Computed values

| compound | symmetry | case | method | remark | result | experiment |
|---|---|---|---|---|---|---|
| 2:1 CN:P mixed monolayer on the carbon face of cubic (3C) SiC(111) strained by −2.3% | - | - | VASP (HSE06) | - | surface ionization potential 10.7 eV; electron affinity energy 8.64 eV | - |
| GdOBr | Pmmn | - | r2SCAN+rVV10 | - | exfoliation energy (E_exf) 12.4 meV Å⁻² | - |
| chalcopyrite CuBSe2 | - | - | r2SCAN+rVV10 | - | net magnetization 0.00 μB per atom | - |
| Ru5V2TiGe2 | I4/mmm | - | DFT (r2SCAN) | - | maximum on-site magnetic moment 1.09 Bohr magnetons; magnetization 0.00 T; magnitude of the spin polarisation P at the Fermi energy 0.0 %; magnetic energy difference ΔE = E_other − E_FM (lowest-energy other order) -42 meV per magnetic atom | - |
| AcBaTe2(10-14) | R-3m | - | DFT (r2SCAN) | - | specific surface energy 0.38 J m-2 | - |
| Rh2BaSb2 | I4/mmm | - | r2SCAN+rVV10 | - | formation energy from the elements -0.77 eV/atom | - |
| Ga6ZrDy | Fm-3m | pair: Dy Zr | PET-OMat, in a cluster expansion on structures that the potential relaxed and DFT didn't | - | antisite fraction at 1000 K from an MLIP-based cluster expansion 50 %; E_ord (MLIP-CE) -9 meV per atom | - |
| MgLiI3 | C2/m | - | r2SCAN+rVV10 | - | formation energy from the elements -1.24 eV/atom | - |
| HF with O=C(O)C(F)F at 220 °C and 10000 Pa | - | - | B3LYP-D3(BJ) | the pressure is the additive's, beside 1,000 Pa of HF | energy of the helper-mediated transition state (TS) on nitride -0.40 eV; saddle point energy for additive-assisted oxide etching 0.24 eV | - |
| SnPtMgLi(110) | F-43m | - | r2SCAN+rVV10 | - | electron work function 3.31 eV | - |
| BaK2O2 | P-3m1 | - | r2SCAN+rVV10 | - | volume per atom 20.7 Å3/atom | - |
| BeNi2 | I4/mmm | - | DFT (PBE) | - | ρ 7.33 g/cc; E_hull (compound itself excluded from the hull) 5 meV per atom; cohesive energy E_c 4.72 eV/atom; N(E_F) 0.63 per eV per atom | - |
| Au4BaCs | P6/mmm | - | DFT (r2SCAN) | - | volume per atom 31.0 Å3/atom | - |
| Ca2SbI | R-3m | - | DFT (r2SCAN) | - | formation energy from the elements -1.48 eV/atom | - |
| Ca6AlSbO2 | P4/mmm | (101) surface | DFT (r2SCAN) | - | specific surface energy 0.90 J m-2 | - |
| K2HfF6 (potassium hexafluorohafnate) | C2/c | - | DFT (r2SCAN) | - | ρ 4.80 g/cc; E_hull (compound itself excluded from the hull) -12 meV per atom; cohesive energy E_c 5.19 eV/atom | density = 4.76 g/cm³ |
| Hf6CCl12 | R-3 | - | r2SCAN+rVV10 | - | calculated electronic band gap 0.74 eV | - |
| PtLa | Fm-3m | - | DFT (PBE) | - | ρ 10.14 g/cc; E_hull (compound itself excluded from the hull) 33 meV per atom; cohesive energy E_c 6.02 eV/atom; N(E_F) 0.55 per eV per atom | - |
| K3VO4·2H2O | I-42d | - | DFT (r2SCAN) | - | calculated electronic band gap 4.30 eV | - |
| RhSi2(111) | Fm-3m | - | DFT (PBE) | - | electron work function 4.96 eV | - |
| YUO4 | P4/mmm | - | DFT (r2SCAN) | - | ρ 8.56 g/cc; E_hull (compound itself excluded from the hull) 17 meV per atom; cohesive energy E_c 7.26 eV/atom; N(E_F) 0.16 per eV per atom | - |
| NbZr11Cs2Te8 | Pmma | - | DFT (r2SCAN) | - | calculated electronic band gap 0.00 eV | - |
| Th2CeO6 | P-3m1 | - | DFT (r2SCAN) | - | net magnetization 0.00 μB per atom | - |
| HfOs3B4 | P63/m | - | DFT (r2SCAN) | - | ρ 15.33 g/cc; cohesive energy E_c 7.34 eV/atom; N(E_F) 0.272 per eV per atom | - |
| monoclinic samarium oxide | - | - | DFT (r2SCAN) | - | ρ 7.72 g/cc; E_hull (compound itself excluded from the hull) 14 meV per atom | density = 7.74 g/cm³ (B, monoclinic) |
| Cs2Mg2S3O12(100) | P213 | - | DFT (r2SCAN) | - | specific surface energy 0.62 J m-2 | - |
| SnCuSc | P63mc | - | hybrid DFT (HSE06) | - | calculated electronic band gap 0.00 eV | - |
| HfH2P2O6 | P-3 | - | DFT (r2SCAN) | - | clamped-ion permittivity ε_∞ computed with the r2SCAN functional 2.93 | - |
| ordered Cs0.5Na0.5S | P63/mmc | - | hybrid DFT (HSE06) | - | calculated electronic band gap 2.05 eV | - |
| SnPd2Pa | Fm-3m | - | DFT (r2SCAN) | - | formation energy from the elements -0.62 eV/atom | - |
| AlPt2Sr2 | Immm | - | DFT (PBE) | - | ρ 8.10 g/cc; E_hull (compound itself excluded from the hull) 23 meV per atom; cohesive energy E_c 4.41 eV/atom; N(E_F) 0.43 per eV per atom | - |
| fluorite-type niobium dihydride | Fm-3m | - | r2SCAN+rVV10 | - | ρ 6.75 g/cc; E_hull (compound itself excluded from the hull) -34 meV per atom; cohesive energy E_c 4.10 eV/atom; N(E_F) 0.31 per eV per atom | cohesive energy = 4.13 eV per atom |